First-principles data

When P2S6Tl2 [#71] is calculated with r2SCAN, the density is 4.31 g/cm³, the energy above competing phases is -38 meV/atom and the cohesive energy is 3.27 eV/atom.
When HfSbTi (112) [#139] is calculated with r2SCAN, the work function is 4.0 eV.
We ran r2SCAN on Ho3O7Ta [#20] and found that its static dielectric constant is 22.
When GaNiO3 [#2] is calculated with r2SCAN+U, the formation energy is -1.5 eV/atom.